hydroxylated monoclinic ZrO2(001), with 7.5 bridging OH per nm², after replacing 0.9 OH per nm² by Cl, reaction OH(surface) + HCl(g) → Cl(surface) + H2O(g), 1.07 nm² cell
functional: r2SCAN+rVV10
remark: not checked against measurements
average reaction energy from zero to this coverage: -0.01 eV

clean (10-10)-oriented AlN surface, C atom (in C2H6N; bonded to 3 H and N; C-N 1.46 Å) of the adsorbed product of the step Ti(NMe2)4 → Ti(NMe2)3* + NMe2*, adsorbed at a surface density of 1.08 × 10¹⁴ per cm²
functional: r2SCAN ΔSCF on r2SCAN+rVV10 geometries
remark: not checked against measurements; the product may have lower forms
core-level C 1s binding-energy shift relative to C bonded to 3 H and N in gaseous Ti(NMe2)4, a mean over 8 such atoms: -0.89 eV
initial-state part of the C 1s shift (relative to C bonded to 3 H and N in gaseous Ti(NMe2)4, a mean over 8 such atoms): 0.25 eV
final-state (screening) part of the C 1s shift (relative to C bonded to 3 H and N in gaseous Ti(NMe2)4, a mean over 8 such atoms): -1.14 eV

amorphous SiO₂ (4.1 F nm⁻²), etch step (*O)2SiF2 + CF3(g) → (*O)SiF2(CF3) + *O• (CF3• breaking the Si-O back bond, from the Si side; once the site has reacted with 1 HF), initial first coordination shell of one Si: F at 1.56, 1.57 Å and O at 1.60, 1.60 Å, in-plane cell area 1.45 nm²
functional: RPBE//r2SCAN+rVV10
remark: not checked against measurements; one patch of a glass that a learned potential made; one site of one small amorphous model; the surface is metastable, as it has a lower form
adsorption energy before reaction (negative if bound): 0.20 eV
reaction energy with the separated reactants as the zero of energy: 2.44 eV

amorphous In-Ga mixed oxide with a molar In-to-Ga ratio of 1:5, O atom (bonded to 3 Ga; 2.93 Å from the defect) at interstitial H (charge -1; as H on metal; nearest metals Ga at 1.5 Å, In at 2.5 Å, Ga at 2.8 Å, Ga at 2.9 Å and Ga at 3.2 Å)
functional: r2SCAN
remark: such values missed their lab check; a learned potential made the glass; usually not the lowest form at this charge
¹⁷O quadrupolar coupling constant C_Q: 4.16 MHz
quadrupolar asymmetry parameter ηQ: 0.72

HZO (Pc), Ga dopant on a Hf site paired with a La dopant on a Hf site, ferroelectric orthorhombic phase with alternating (001) planes of Hf and Zr, q = -2
functional: r2SCAN
O Bader charge (mean of 2 atoms, 4.1 Å from defect centre): -1.35 e
q_Bader(Zr) for one atom 4.8 Å from the defect center: 2.67 e

surface-hydroxylated (0001) α-Al₂O₃ (areal density of bridging OH = 15.3 nm⁻²), C atom (in a molecule with no bond to the surface; bonded to 2 H and 2 C) of intact adsorbed (3-aminopropyl)triethoxysilane, adsorbed at a surface density of 0.73 × 10¹⁴ per cm²
functional: HSE06 ΔSCF on r2SCAN+rVV10 geometries
remark: not checked against measurements
core-level C 1s binding-energy shift (relative to C bonded to 2 H and 2 C in gaseous APTES): -0.17 eV

trimolybdenum silicide (Pm-3n), Be diffusion via vacancies, on the Mo sublattice, in a pair with one Mo vacancy
functional: r2SCAN
beryllium Bader net charge in the minimum-energy state: 1.45 e
magnetic moment of Be in the lowest-energy state: 0 μ_B
relaxation volume in the lowest-energy state: -9.5 Å^3
nearest beryllium-molybdenum separation in the lowest-energy state: 2.40 Å
nearest beryllium-silicon separation in the lowest-energy state: 2.47 Å

cubic BAs (F-43m), interstitial Ar
functional: HSE06
remark: the carriers may be the host's own; a lower state may be missing; not converged with the cell's size; this method missed its lab check on levels
zero-phonon line for electron capture in charge state +1: 1.15 eV

amorphous Ga-Zn oxide (Ga:Zn = 2:1), Ga atom (bonded to 4 O; 2.92 Å from the defect) at interstitial H (charge -1; as a hydroxyl; nearest metals Ga at 2.4 Å, Ga at 2.6 Å, Ga at 2.8 Å, Ga at 2.9 Å and Ga at 3.1 Å)
functional: LAK on r2SCAN geometries
remark: such values missed their lab check; a learned potential made the glass; metals trap two of the electrons; the sign means little, as η is near 1
⁷¹Ga QCC (C_Q): 14.3 MHz

TiSi2 (Fddd), Re on Si's site
functional: RPBE on r2SCAN geometries
remark: not checked against measurements
defect formation energy of dissolved Re, chemical potentials fixed by bulk Re and bulk Si: 1.62 eV

indium aluminum arsenide (InAl₃As₄) (P-43m), O dopant on an As site, ordered phase of the alloy, optimal growth conditions for incorporation, chemical potentials of -5.2 eV (O) and -0.78 eV (As) relative to their elemental references
functional: r2SCAN with HSE06 band edges
remark: not checked against measurements
formation energy in the +1 charge state with the Fermi level at the valence band maximum: 2.06 eV
formation energy in the 0 charge state with the Fermi level at the valence band maximum: 3.26 eV
formation energy in the -1 charge state with the Fermi level at the valence band maximum: 4.14 eV
formation energy for EF in the middle of the band gap: 3.07 eV

a CuInP2S6-type monolayer of CuGaP2Se6 at the transition state of uniform reversal with its dipole opposite to the polar form's, the polar form is taken with its dipole pointing up, in an applied vertical field D/ε0, positive upward, atoms held fixed
functional: LDA
remark: not checked against measurements
energy relative to its polar form at 2 V/nm: 41.94 meV per 10-atom cell

gas-phase dissociative ionization e⁻ + PH(NEtMe)2 → PH(NEtMe)⁺ + NEtMe + 2 e⁻
functional: ωB97M-V//ωB97X-D3(BJ)
remark: not checked against measurements
0 K thermochemical threshold energy: 9.38 eV

interfacial N dangling bond backed by three Ga, with F added, in Si₃N₄ on the polar faces of GaN, 1.1 Å from the Si₃N₄/N-face GaN(000-1) interface (interface 2), on the GaN side
functional: HSE06
remark: one site in one model; the site was built around H, so may be tight; a lower structure may be missing; the passivant doesn't stay bonded at the defect; the defect moves or rebonds away from this site; its depth differs with its charge; not checked against measurements
F binding energy, interstitial reference 4.9 Å into the GaN (positive = bound), EF at the GaN midgap: 2.81 eV
Eb (positive = bound) vs. F_i at 4.9 Å depth in GaN, EF = E_CBM of GaN: 2.70 eV

a shorted capacitor of wurtzite Al0.67Sc0.33N (0001) between Ti-ended TiN(111) electrodes, 8 cation planes thick, ordered alloy with zigzag chains of the rarer cation, rock-salt TiN strained to fit the film, abrupt single-domain model, with 1/3 N removed and 1/3 O added for each outermost cation at its top interface, at the bottom electrode
functional: r2SCAN+rVV10
remark: this method missed its lab check; the electrode is strained by up to 5.6%; includes any change in the interface's bonding
ΔΦB for electrons (P away from electrode − P toward electrode): -1.17 eV
effective electrode screening length (λ_eff): -0.046 Å

W(110) without adsorbates, one impact of a neutral 50 eV Ar atom, polar angle of incidence 55°, impact parameters of 1.26 Å and 1.01 Å with respect to two first-layer W atoms, surface temperature 0 K, evaluated when the force on the projectile peaks
functional: r2SCAN+rVV10 on r2SCAN geometries
remark: not checked against measurements; one trajectory, not a mean
potential energy referenced to the undisturbed surface and a distant projectile: 17.20 eV

zirconium diboride (P6/mmm), Mn interstitial
functional: r2SCAN
remark: not checked against measurements; may not be converged with the cell's size; it pushes an atom of B off its site
solution energy of Mn relative to bulk Mn: 8.02 eV

monoclinic hafnia (P2₁/c), O monovacancy paired with the H interstitial, O site type: 3 × Hf at mean 2.08 Å, spin polarization 1 μB at q = +2 and 0 μB at q = +1, metastable minimum used for q = +1
functional: DD-r2SCAN
remark: one charge is never the lowest (negative U); the pair isn't bound at some charges; such values missed their lab check
Franck–Condon shift dFC in charge state +2, from the geometry of charge state +1: 1.10 eV
Huang–Rhys factor on the q = +2 potential energy surface, starting from the q = +1 structure: 36
effective vibrational quantum ħΩ at charge +2 along the generalized coordinate Q between charge states +2 and +1: 25 meV
Franck–Condon shift dFC in charge state +1, from the geometry of charge state +2: 1.03 eV
Huang–Rhys factor on the q = +1 potential energy surface, starting from the q = +2 structure: 34
effective vibrational quantum ħΩ at charge +1 along the generalized coordinate Q between charge states +2 and +1: 24 meV

near-interfacial V_O defect with one S atom added, a-Al₂O₃ on a-InGaZnO₄, 2.4 Å from interface 1 on the amorphous InGaZnO₄ side
functional: HSE06
remark: one site in one model; the passivant doesn't stay bonded at the defect; this method missed its lab check
isotropic hyperfine coupling constant A_iso of the 33S nucleus with the most spin density, charge state +5: 37.9 MHz

zircon-type hafnium silicate, B dopant on a Si site paired with a F dopant on an O site, charge +1, spin 1/2, about Cs symmetry, nucleus: O with 1 Si at 1.63 Å and 2 Hf at 2.09 to 2.34 Å, 2.85 Å from the atom with the most spin, mean of 2 alike
functional: DD-PBE0 on HSE06 geometries
remark: the sign means little, as η is near 1
e²qQ/h for ¹⁷O: 2.80 MHz

reaction Si₂H₆* + Br* → SiH₃SiH₂* + HBr* on Si-terminated NbSi₂(10-12) precovered with 6.5 Br per nm², 1.53 nm² of surface per periodic cell
functional: RPBE//rev-vdW-DF2
remark: the surface itself rearranges; an adsorbed state may be short-lived; the barrier may be too high, as the path starts above the reactants' lowest state; the layer rearranges into a higher form than its reference, and a lower one may exist
Ea relative to separately adsorbed reactants: 2.65 eV

rhodium silicide (Pnma), Au solute, chemical potentials bounded by the elemental phases or spontaneous vacancy formation, competing compounds not considered
functional: RPBE on r2SCAN geometries
remark: the same calculation in r2SCAN missed its lab check
activation energy for Si-vacancy-mediated diffusion at equilibrium under Rh-rich conditions, referenced to the most stable site: 1.47 eV
equilibrium activation energy for diffusion by the Si vacancy mechanism, relative to its most stable site (Si-rich limit): 6.06 eV

amorphous Y2O3, one triplet O2 molecule, at one cell's bottleneck, in a ring of 4 Y and 4 O atoms, centred 1.74 Å from the nearest atom of the undisturbed glass, closest contact O to O 2.08 Å
functional: r2SCAN+rVV10
remark: not checked against measurements; a learned potential made the glass; the search can miss sites where the gas takes an electron or reacts; for the intact gas, which may also react with the glass; the gas is partly an ion, which semilocal DFT favours; some of the gas's spin passes to the glass; the barrier is only a lower bound for its path
permeation barrier (highest point on the lowest-barrier path through the glass, relative to the free gas): 1.47 eV
diffusion energy barrier ΔE_diff (top of the easiest pathway through the glass, with the lowest-energy site as zero): 1.55 eV
ZPE-corrected minus uncorrected permeation barrier: 0.04 eV

unfunctionalized RuO₂(110), ordered monolayer of the carboxylic acid C19H38O2 (R-COOH → RCOO* + H*, R = octadecyl, H* on a surface anion), coverage 5.1 molecules nm⁻², 2 per surface cell
functional: rev-vdW-DF2
remark: not checked against measurements; r2SCAN+rVV10's magnetism here may be an artefact
substrate workfunction (WF) before SAM deposition: 5.68 eV